{"compound": "wurtzite ZnO with Cd on 8.33% of the cation sites", "system": "(0001) film at +3% biaxial strain, one quasi-random Zn44Cd4O48 cell, uniform polarization reversal through the layered hexagonal structure", "method": "r2SCAN+rVV10", "remark": "this method missed its lab check; real films switch at far lower fields", "intrinsic Ec from the steepest slope of the path (forward) [MV/cm]": 14.7, "backward intrinsic coercive field (maximum-slope estimate from the switching path) [MV/cm]": 14.7}
{"compound": "polar orthorhombic (Pca21) Hf0.75Zr0.25O2 with Ca on 6.25% of the cation sites and compensating vacancies on 3.12% of the O sites", "system": "stress-free, one quasi-random Hf23Zr7Ca2O62 cell, uniform polarization reversal with the polar and spacer layers swapping roles", "method": "r2SCAN meta-GGA", "remark": "the same calculation in r2SCAN+rVV10 missed its lab check; real films switch at far lower fields", "intrinsic Ec from the steepest slope of the path (forward) [MV/cm]": 10.0, "backward intrinsic coercive field (maximum-slope estimate from the switching path) [MV/cm]": 5.3}
{"compound": "Pca2₁ ZrO2 with 12.5% Gd on cation sites and 6.25% F on anion sites", "system": "stress-free, one quasi-random Zr28Gd4O60F4 cell, uniform polarization reversal with the polar and spacer layers swapping roles", "method": "r2SCAN+rVV10", "remark": "this method missed its lab check; real films switch at far lower fields", "intrinsic Ec from the steepest slope of the path (forward) [MV/cm]": 10.1, "backward intrinsic coercive field (maximum-slope estimate from the switching path) [MV/cm]": 5.0}
{"compound": "polar orthorhombic (Pca21) Hf0.5Zr0.5O2 with Li on 6.25% of the cation sites and compensating vacancies on 4.69% of the O sites", "system": "stress-free, one quasi-random Hf15Zr15Li2O61 cell, uniform polarization reversal through the tetragonal structure", "method": "DFT (PBEsol)", "remark": "the same calculation in r2SCAN+rVV10 missed its lab check; the polar phase is strongly distorted; real films switch at far lower fields", "intrinsic Ec from the steepest slope of the path (forward) [MV/cm]": 4.8, "backward intrinsic coercive field (maximum-slope estimate from the switching path) [MV/cm]": 3.3}
{"compound": "polar orthorhombic (Pca21) HfO2 with Sc on 6.25% of the cation sites and compensating vacancies on 1.56% of the O sites", "system": "(001) film at 0% biaxial strain, one quasi-random Hf30Sc2O63 cell, uniform polarization reversal with the polar and spacer layers swapping roles", "method": "DFT-LDA", "remark": "the same calculation in r2SCAN+rVV10 missed its lab check; real films switch at far lower fields", "intrinsic Ec from the steepest slope of the path (forward) [MV/cm]": 15.1, "backward intrinsic coercive field (maximum-slope estimate from the switching path) [MV/cm]": 13.3}
{"compound": "wurtzite AlN with Ga on 8.33% of the cation sites and La on 8.33% of the cation sites", "system": "stress-free, one quasi-random Al40Ga4La4N48 cell, uniform polarization reversal through the layered hexagonal structure", "method": "DFT-LDA", "remark": "the same calculation in r2SCAN+rVV10 missed its lab check; real films switch at far lower fields", "intrinsic Ec from the steepest slope of the path (forward) [MV/cm]": 30.8, "backward intrinsic coercive field (maximum-slope estimate from the switching path) [MV/cm]": 30.0}
{"compound": "polar orthorhombic (Pca21) Hf0.5Zr0.5O2 with Lu on 6.25% of the cation sites and compensating vacancies on 1.56% of the O sites", "system": "(001) film at 0% biaxial strain, one quasi-random Hf15Zr15Lu2O63 cell, uniform polarization reversal with the polar and spacer layers swapping roles", "method": "r2SCAN+rVV10", "remark": "this method missed its lab check; real films switch at far lower fields", "intrinsic Ec from the steepest slope of the path (forward) [MV/cm]": 11.0, "backward intrinsic coercive field (maximum-slope estimate from the switching path) [MV/cm]": 9.6}
{"compound": "Ti-substituted Pca2₁ ZrO2, 12.5% of cation sites", "system": "(111) film at -2% biaxial strain, one quasi-random Zr28Ti4O64 cell, uniform polarization reversal with oxygen crossing the cation planes, through Pbcm", "method": "DFT (PBEsol)", "remark": "the same calculation in r2SCAN+rVV10 missed its lab check; real films switch at far lower fields", "intrinsic Ec from the steepest slope of the path (forward) [MV/cm]": 11.5, "backward intrinsic coercive field (maximum-slope estimate from the switching path) [MV/cm]": 11.1}